DFT results

## cubic GaAs, pair made of an As monovacancy and a Be-for-Ga substitution, charge +1, spin 1/2, about Cs symmetry, nucleus: As with 4 Ga at 2.45 to 2.47 Å, 2.45 Å from the atom with the most spin
HSE results
remark: this charge is never the stable one
⁷⁵As NQCC: 19.9 MHz
asymmetry parameter of the electric-field-gradient (EFG) tensor: 0.67
integrated spin magnetization in the atom's Voronoi volume: 0.048 electrons
spin-up minus spin-down s occupation in the atom's PAW sphere: 0.002 electrons
PAW-sphere p spin population of the atom: 0.020 electrons
d-orbital spin population in the atom's PAW sphere: 0.002 electrons